| Formula | System | Functional | Lowest optical phonon frequency at Γ (imaginary shown as negative) [cm-1] |
|---|---|---|---|
| MoS2 | 2D sheet, uniaxially strained by +1.5% along a shortest lattice vector | GGA-PBE | 273.2 |